DFT results

Task: estimate the GGA-PBEsol result for AgNO3 (lunar caustic) [R-3c] (using the NaNO3 cell parameters).
Answer: calculated smallest valence-to-conduction band gap at the same k-point 1.617 eV

Q: What does GGA-PBEsol give for ordered Sr0.5Ca1.5ZnN2 [Amm2] (-0.75% (001) biaxial strain)?
A: The effective mass of electrons is 1.26 m_e.

Q: What does r2SCAN meta-GGA give for AgCrO2 (silver chromium dioxide) [R-3m] (using the NaCrO2 cell parameters)?
A: The lowest optical-branch frequency at the BZ center (negative for an imaginary mode) is 82.26 1/cm.

Q: What does DFT-LDA give for ordered Ta0.6Nb0.4Ru [P4/mmm] ((110) plane strained biaxially by -3%, remaining dimensions unchanged)?
A: The density of electronic states g(E) within roughly 0.2 eV on either side of the Fermi level is 0.994 states/eV per atom.

Task: estimate the GGA-PBEsol result for Hg5Ca [P6/mmm].
Answer: theoretical density 11.40 g/cm³, average nearest-neighbour interatomic distance 3.037 Å, a-axis lattice constant 5.768 Å, c-axis lattice parameter 5.273 Å and mean first-shell distance at the Hg site 3.040 Å

Q: What does GGA-PBE give for BeTe (beryllium telluride) [F-43m]?
A: The calculated electronic band gap is 2.02 eV.
Experiment gives it a band gap of 2.8 eV (indirect).

Q: What does GGA-PBE give for Ni4PtRuSi6 [I-42m] (remark: doubtful: it includes the strain energy of another functional's geometry)?
A: The formation enthalpy is -0.24 eV/atom.

Task: estimate the GGA-PBE result for a 2D sheet of Ga2SeTe2.
Answer: average nearest-neighbour interatomic distance 2.703 Å, vertical height h between the lowest and highest atoms 6.667 Å, a-axis lattice constant 3.912 Å and average of the 6 shortest interatomic distances from the Ga site 2.820 Å